Calculated properties

At the r²SCAN+rVV10 level, the 180° polarization domain wall on the (010) plane of orthorhombic Hf0.5Zr0.5O2 (space group No. 29, Pca2_1) (with the tetragonal pattern reversed and the polar layers in register, which is locally Pbca, cations ordered in planes that alternate along c, at -2% biaxial strain across the polar axis) (remark: not checked against measurements) shows a DW energy of -69.7 mJ/m², a barrier for the whole wall to move one step, with oxygen staying in its cation tetrahedron of 460.0 mJ/m², a field that eliminates the Peierls barrier for rigid wall motion at 0 K, with oxygen retained in its cation tetrahedron of 26 MV/cm, a difference in polarization between the two sides of the wall, O staying in its cation tetrahedron of 120.7 μC cm⁻² and an excess length normal to the domain wall of -4 pm.
At the r²SCAN level, the 180° domain wall on the (21-30) plane in wurtzite AlN (IDB* wall with one kink per 2.5 unit cells, moving by kink propagation, -3% biaxial strain in the basal plane) (remark: not checked against measurements) shows a DW energy of 318.5 mJ/m², a Peierls energy barrier for one-step translation of the whole domain wall of 273.3 mJ/m² and a change in polarization across the domain wall of 298.6 μC cm⁻².
At the HSE06 on r²SCAN+rVV10 geometries level, the 180° domain wall on the (10-10) plane in wurtzite Al0.917B0.083N (inversion domain boundary of zigzag IDB* type, one randomly generated alloy arrangement with 216 sites) (remark: not checked against measurements) shows a DW energy of 234 mJ/m² and an average barrier to domain-wall displacement by one step with the wall constrained to stay planar of 507 mJ/m².
According to PBEsol on r²SCAN+rVV10 geometries, the 180° domain wall on the (11-20) plane in wurtzite Al0.750Gd0.250N (inversion domain boundary of armchair type, one random atomic arrangement on 240 sites, no configurational averaging) (remark: not checked against measurements) has a DW energy of 223 mJ/m² and an average barrier to domain-wall displacement by one step with the wall constrained to stay planar of 167 mJ/m².
According to LDA on r²SCAN+rVV10 geometries, the 180° domain wall on the (31-40) plane in wurtzite GaN (IDB* wall with one kink per 3.5 unit cells, moving by kink propagation, +5% biaxial strain in the basal plane) (remark: not checked against measurements) has a DW energy of 280.3 mJ/m² and a Peierls energy barrier for one-step translation of the whole domain wall of 109.0 mJ/m².
According to GGA-PBEsol, the 180° domain wall on (10-10) in wurtzite GaP (the zigzag inversion boundary IDB*) (remark: not checked against measurements; sensitive to the k-mesh) has a DW energy of 235.3 mJ/m².
According to LDA on r²SCAN+rVV10 geometries, the 180° polarization domain wall on the (010) plane of orthorhombic ZrO2 (space group No. 29, Pca2_1) (with the tetragonal pattern reversed and the polar layers shifted by half a cell, strained across the polar axis by 0% along a and -1.5% along b) (remark: not checked against measurements) has a DW energy of 251.8 mJ/m² and a barrier for the whole wall to move one step, with oxygen staying in its cation tetrahedron of 369.1 mJ/m².
At the GGA-PBEsol level, the 180° polarization domain wall on the (010) plane of orthorhombic HfO2 (space group No. 29, Pca2_1) (with the tetragonal pattern reversed and the polar layers in register, which is locally Pbca, strained across the polar axis by +1.5% along a and 0% along b) (remark: not checked against measurements) shows a DW energy of -16.2 mJ/m², a barrier for the whole wall to move one step, with oxygen staying in its cation tetrahedron of 640.8 mJ/m² and a difference in polarization between the two sides of the wall, O staying in its cation tetrahedron of 102.9 μC cm⁻².
At the r²SCAN on r²SCAN+rVV10 geometries level, the 180° domain wall on the (11-20) plane in wurtzite Zn0.750Mg0.250O (inversion domain boundary of armchair type, one random atomic arrangement on 240 sites, no configurational averaging) (remark: not checked against measurements) shows a DW energy of 181 mJ/m² and an average barrier to domain-wall displacement by one step with the wall constrained to stay planar of 118 mJ/m².
According to r²SCAN on r²SCAN+rVV10 geometries, the 180° domain wall on the (10-10) plane in wurtzite Al0.870Sc0.130N (inversion domain boundary of zigzag IDB* type, one randomly generated alloy arrangement with 216 sites) (remark: not checked against measurements) has a DW energy of 200 mJ/m² and an average barrier to domain-wall displacement by one step with the wall constrained to stay planar of 504 mJ/m².
At the r²SCAN+rVV10 level, the 180° domain wall on the (11-20) plane in wurtzite MgS (armchair-oriented inversion boundary) (remark: not checked against measurements) shows a DW energy of 106.3 mJ/m², a Peierls energy barrier for one-step translation of the whole domain wall of 104.2 mJ/m², an activationless field for motion of the whole domain wall at 0 K of 19 MV/cm and a change in polarization across the domain wall of 109.3 μC cm⁻².
According to LDA on r²SCAN+rVV10 geometries, the 180° domain wall on the (10-10) plane in wurtzite Al0.083Ga0.917N (inversion domain boundary of zigzag IDB* type, one randomly generated alloy arrangement with 216 sites) (remark: not checked against measurements) has a DW energy of 335 mJ/m² and an average barrier to domain-wall displacement by one step with the wall constrained to stay planar of 567 mJ/m².
At the LDA on r²SCAN+rVV10 geometries level, the 180° polarization domain wall on the (010) plane of orthorhombic Zr0.75Hf0.25O2 (space group No. 29, Pca2_1) (with the tetragonal pattern reversed and the polar layers in register, which is locally Pbca, cations ordered with one Hf in each 12-atom cell) (remark: not checked against measurements) shows a DW energy of -29.6 mJ/m² and a barrier for the whole domain wall to move one step, with oxygen crossing the cation plane of 221.2 mJ/m².
At the PBEsol on r²SCAN+rVV10 geometries level, the 180° domain wall on the (10-10) plane in wurtzite Al0.667Lu0.333N (inversion domain boundary of zigzag IDB* type, one randomly generated alloy arrangement with 216 sites) (remark: not checked against measurements) shows a DW energy of 151 mJ/m² and an average barrier to domain-wall displacement by one step with the wall constrained to stay planar of 337 mJ/m².
At the r²SCAN level, the 180° domain wall on (010) in polar orthorhombic (Pca21) Hf0.75Zr0.25O2 (with the tetragonal pattern kept and the polar layers in register, cations ordered with one Zr in each 12-atom cell) (remark: not checked against measurements) shows a DW energy of 362.8 mJ/m², a barrier for the whole wall to move one step, with oxygen staying in its cation tetrahedron of 68.3 mJ/m² and a difference in polarization between the two sides of the wall, O staying in its cation tetrahedron of 104.1 μC cm⁻².
At the LDA on r²SCAN+rVV10 geometries level, a 180° domain wall lying on (10-10) in R3c LiNbO3 (X DW, +3% biaxial strain ⊥ P_s) (remark: not checked against measurements; the cell's two walls differ) shows a DW energy of 121.4 mJ/m² and a Peierls energy barrier for one-step translation of the whole domain wall of 11.0 mJ/m².
At the GGA-PBEsol level, a 180° domain wall lying on (10-10) in R3c LiTaO3 (X DW, -3% biaxial strain ⊥ P_s) (remark: not checked against measurements) shows a DW energy of 100.7 mJ/m², a Peierls energy barrier for one-step translation of the whole domain wall of 26.0 mJ/m² and a change in polarization across the domain wall of 134.0 μC cm⁻².
At the LDA on r²SCAN+rVV10 geometries level, the 180° domain wall on the (21-30) plane in wurtzite CdS (IDB* wall with one kink per 2.5 unit cells, moving by kink propagation, +3% biaxial strain in the basal plane) (remark: not checked against measurements) shows a DW energy of 108.4 mJ/m² and a Peierls energy barrier for one-step translation of the whole domain wall of 52.0 mJ/m².
According to HSE06 on r²SCAN+rVV10 geometries, the 180° domain wall on the (31-40) plane in wurtzite CdSe (array of kinks spaced 3.5 cells apart on an IDB*, wall moves as the kinks move) (remark: not checked against measurements) has a DW energy of 97.2 mJ/m² and a Peierls energy barrier for one-step translation of the whole domain wall of 44.0 mJ/m².
According to r²SCAN, the 180° domain wall on the (10-10) plane in wurtzite AgI (zigzag-oriented inversion boundary, IDB* structure) (remark: not checked against measurements) has a DW energy of 11.2 mJ/m², a Peierls energy barrier for one-step translation of the whole domain wall of 63.5 mJ/m² and a change in polarization across the domain wall of 42.5 μC cm⁻².
At the r²SCAN+rVV10 level, the 180° domain wall on the (10-10) plane in wurtzite ZnSe (zigzag IDB*, +3% biaxial strain in the c-plane) (remark: not checked against measurements) shows a DW energy of 114 mJ/m², a Peierls energy barrier for one-step translation of the whole domain wall of 198.8 mJ/m², an activationless field for motion of the whole domain wall at 0 K of 23 MV/cm and a change in polarization across the domain wall of 109.5 μC cm⁻².
According to PBEsol on r²SCAN+rVV10 geometries, the 180° domain wall on the (21-30) plane in wurtzite Zn0.833Mg0.167O (IDB* domain wall, kink-to-kink distance 2½ cells, step carried by the kinks already present, one random site decoration over 216 sites) (remark: not checked against measurements) has a DW energy of 179 mJ/m².
According to r²SCAN+rVV10, the 180° domain wall on the (21-30) plane in wurtzite MgSe (IDB* wall with one kink per 2.5 unit cells, moving by kink propagation, -3% biaxial strain in the basal plane) (remark: not checked against measurements) has a DW energy of 122.9 mJ/m², a Peierls energy barrier for one-step translation of the whole domain wall of 85.4 mJ/m², an activationless field for motion of the whole domain wall at 0 K of 24 MV/cm and a change in polarization across the domain wall of 112.4 μC cm⁻².
At the LDA on r²SCAN+rVV10 geometries level, the 180° domain wall on (10-10) in wurtzite Al0.574Mg0.213Zr0.213N (the zigzag inversion boundary IDB*, one random arrangement of 216 sites) (remark: not checked against measurements) shows a DW energy of 172 mJ/m².
At the r²SCAN level, the 180° domain wall on the (11-20) plane in wurtzite BeO (armchair 180° wall, a-lattice strained biaxially by -2%, ⊥ P_s) (remark: not checked against measurements) shows a DW energy of 268.7 mJ/m², a Peierls energy barrier for one-step translation of the whole domain wall of 331.6 mJ/m² and a change in polarization across the domain wall of 260.1 μC cm⁻².
According to LDA on r²SCAN+rVV10 geometries, the 180° polarization domain wall on the (010) plane of orthorhombic Hf0.625Zr0.375O2 (space group No. 29, Pca2_1) (tetragonal distortion of opposite sign in the two domains, polar layers at the same height, Pbca locally, 1 random configuration, cell size 168 sites) (remark: not checked against measurements) has a DW energy of -34 mJ/m² and a mean barrier for the wall to move one step, held flat (with oxygen staying in its cation tetrahedron) of 576 mJ/m².
According to LDA on r²SCAN+rVV10 geometries, the 180° domain wall on the (10-10) plane in wurtzite Al0.574Mg0.213Hf0.213N (inversion domain boundary of zigzag IDB* type, one randomly generated alloy arrangement with 216 sites) (remark: not checked against measurements) has a DW energy of 183 mJ/m² and an average barrier to domain-wall displacement by one step with the wall constrained to stay planar of 230 mJ/m².
At the LDA on r²SCAN+rVV10 geometries level, the 180° domain wall on the (31-40) plane in wurtzite SiC (IDB* wall with one kink per 3.5 unit cells, moving by kink propagation, -2% biaxial strain in the basal plane) (remark: not checked against measurements) shows a DW energy of 604.5 mJ/m² and a Peierls energy barrier for one-step translation of the whole domain wall of 302.0 mJ/m².
At the r²SCAN level, the 180° domain wall on the (31-40) plane in wurtzite LiI (IDB* wall with one kink per 3.5 unit cells, moving by kink propagation, -3% biaxial strain in the basal plane) (remark: not checked against measurements) shows a DW energy of 34.6 mJ/m², a Peierls energy barrier for one-step translation of the whole domain wall of 19.2 mJ/m² and a change in polarization across the domain wall of 48.6 μC cm⁻².
At the PBEsol on r²SCAN+rVV10 geometries level, the 180° polarization domain wall on the (010) plane of orthorhombic Hf0.917Y0.042Nb0.042O2 (space group No. 29, Pca2_1) (tetragonal distortion of equal sign in both domains, polar layers at the same height, 1 random configuration, cell size 216 sites) (remark: not checked against measurements; the walls aren't all flat) shows a DW energy of 353 mJ/m² and a mean barrier for the wall to move one step, held flat (with oxygen staying in its cation tetrahedron) of 86 mJ/m².
According to GGA-PBEsol, the 180° domain wall on (31-40) in wurtzite ZnS (an IDB* with a kink every 3½ cells, whose step moves those kinks, at -4% biaxial strain across the polar axis) (remark: not checked against measurements) has a DW energy of 232.4 mJ/m², a Peierls energy barrier for one-step translation of the whole domain wall of 92.1 mJ/m² and a change in polarization across the domain wall of 144.9 μC cm⁻².
At the GGA-PBEsol level, the 180° domain wall on the (31-40) plane in wurtzite CuBr (IDB* wall with one kink per 3.5 unit cells, moving by kink propagation, -3% biaxial strain in the basal plane) (remark: not checked against measurements; the cell's two walls may interact; a lower form on the path isn't counted) shows a DW energy of -64.6 mJ/m² and a Peierls energy barrier for one-step translation of the whole domain wall of 24.7 mJ/m².